DFT results

Crystal  Space group  System  Functional  Remark  Result
monoclinic HfO2  P2_1/c, No. 14  complex formed by a Ta substitutional on Hf and a Si substitutional on Hf, charge -1, atom: O with 1 Ta at 2.02 Å and 2 Hf at 2.10 to 2.12 Å, 2.0 Å from the defect  r2SCAN ΔSCF  such values missed their lab check  O 1s BE shift referenced to the same crystallographic site in the pristine host -0.65 eV; O 1s core-level shift with respect to the site-averaged pristine bulk value -0.40 eV; O 1s BE shift due to initial-state effects, relative to the same lattice site in the pristine bulk -0.40 eV; final-state term of the O 1s CLS (referenced to the equivalent site in the defect-free bulk) -0.25 eV
a-InGaO (In:Ga = 1:5)  -  O atom (neighbours Ga at 1.75 Å (which has 4 O), Ga at 1.76 Å (4 O); 1.56 Å from the defect) at an O vacancy (charge +2; the missing O was bonded to 2 Ga; nearest metals Ga at 2.7 Å, Ga at 2.7 Å, Ga at 2.9 Å, Ga at 2.9 Å and Ga at 3.4 Å)  HSE06 ΔSCF on r2SCAN geometries  not checked against measurements; a learned potential made the glass; includes a lasting rearrangement of the glass; without the cell's charged background, about 0.2 eV higher per unit of positive charge  O 1s core-level shift (CLS) from the mean O binding energy in the pristine film -0.87 eV
SiO2(101) (α-cristobalite, single SiOH: 4.9 nm⁻²)  -  O atom (in HIOSb; bonded to H and Sb; accepting an H bond from O, donating an H bond to O) of the adsorbed product of the step O-SbI2* + H2O → O-SbI(OH)* + HI (earlier: SbI3 binds at O-H and loses I as HI), coverage 0.61 per nm²  r2SCAN ΔSCF on r2SCAN+rVV10 geometries  not checked against measurements; the product may have lower forms; less sure, as electrons probably drifted into a level that the hole pulls down  O 1s chemical shift referenced to the oxygen atom bonded to 2 H in the free H2O molecule -2.20 eV; screening contribution to the O 1s binding energy shift with respect to O bound to 2 H atoms in gaseous H2O -3.01 eV
amorphous In2O3  -  O atom (neighbours In at 2.16 Å (which has 6 O), In at 2.19 Å (6 O), In at 2.19 Å (4 O), In at 2.35 Å (6 O); 2.59 Å from the defect) at interstitial H (charge -1; as H on metal; nearest metals In at 1.9 Å, In at 2.7 Å, In at 2.9 Å, In at 3.1 Å and In at 3.2 Å)  LAK ΔSCF on r2SCAN geometries  not checked against measurements; a learned potential made the glass; usually not the lowest form at this charge; without the cell's charged background, about 0.2 eV higher per unit of positive charge  O 1s core-level shift (CLS) from the mean O binding energy in the pristine film -0.08 eV